Calculated properties

When the lithium cobalt chloride Li4CoCl6 (Cc) is calculated with r²SCAN+U, the Vzz(Co) is 2.92 ×10²¹ V/m², the Co-site field-gradient asymmetry parameter is 0.63, the size of the Co NMR quadrupolar coupling CQ is 29.6 MHz and the highest-frequency Co NQR line is 6.09 MHz.
When the thallium lead chromium oxide Tl2PbCr2O8 (R-3m) is calculated with DFT-r2SCAN, the B/G is 4.07, the longitudinal speed of sound is 2.78 km s⁻¹, the S-wave velocity VS is 1.20 km s⁻¹, the average sound speed v_avg is 1.35 km s⁻¹, the Debye temperature TD is 160 K and the lower limit of lattice thermal conductivity is 0.45 W m-1 K-1.